First-principles data

formula	system	theory	remark	net GPC (Mo, 100 °C) [atoms/nm²]
two-step (AB) thermal ALD of Mo on single-crystal Mo(110), A = Mo(CO)6, B = HCOOH	doses: 10 Pa for 2 s then 100 Pa for 10 s, with 5 s purges	a mean-field microkinetic model on rev-vdW-DF2 (worse than guessing on published processes)	this model missed its lab check; the model has no sink for the precursor's carbon, so any that stays limits growth; saturation is unsure, as dense layers rebuild the surface; no growth of Mo, with solid C favoured; that may be false, as this functional puts deposition too far uphill	0.10